DFT results

Task: estimate the r2SCAN result for a V_As center in c-BAs (charge state +1) (remark: such values missed their lab check; metastable, as the same atoms form a lower defect; the neighbour's shift is probably too high; one k-point can split like atoms by about 0.3 eV).
Answer: initial-state As 3d binding-energy shift from the perfect crystal (mean over 12 atoms 3.4 Å from the defect's centre) 0.38 eV

Q: What does r2SCAN give for a nearest-neighbor Sn_In–V_As pair in CuAu-I ordered In₀.₅Ga₀.₅As (q = 0, mostly random alloy modeled by alternating In/Ga (001) layers) (remark: such values missed their lab check; one k-point can split like atoms by about 0.3 eV)?
A: The initial-state As 3d binding-energy shift from the perfect crystal (one atom 4.4 Å from the defect's centre) is 0.15 eV, the initial-state As 3d binding-energy shift from the perfect crystal (one atom 4.9 Å from the defect's centre) is -0.09 eV, the initial-state As 3d binding-energy shift from the perfect crystal (one atom 5.0 Å from the defect's centre) is 0.21 eV and the initial-state As 3d binding-energy shift from the perfect crystal (one atom 5.1 Å from the defect's centre) is -0.12 eV.

Task: estimate the r2SCAN result for Te on As's site next to a vacancy of As in zinc-blende AlAs (space group F-43m) (charge 0) (remark: such values missed their lab check; one k-point can split like atoms by about 0.3 eV).
Answer: initial-state As 3d binding-energy shift from the perfect crystal (one atom 6.1 Å from the defect's centre) 0.14 eV